Within PBEsol on HSE06 geometries, Be on Al's site next to Sc on Al's site in wurtzite AlN (P63mc) (charge 0, spin 1/2, about C1 symmetry, nucleus: Al with 4 N at 1.87 to 1.90 Å, 1.88 Å from the atom with the most spin, the lower in isotropic coupling's size of 2 such) is found to have a ²⁷Al quadrupolar coupling constant of 4.80 MHz and a ∫(ρ↑ − ρ↓) dV over the atom's Voronoi cell of 0.001 electrons.
Ta on Al's site in alpha-Al2O3 (R-3c) (charge +1, spin 1/2, about C1 symmetry, nucleus: Al with 6 O at 1.84 to 1.98 Å, 3.29 Å from the atom with the most spin) was studied in r2SCAN on HSE06 geometries, where its ²⁷Al quadrupolar coupling constant equals 2.29 MHz and its ∫(ρ↑ − ρ↓) dV over the atom's Voronoi cell equals 0.005 electrons.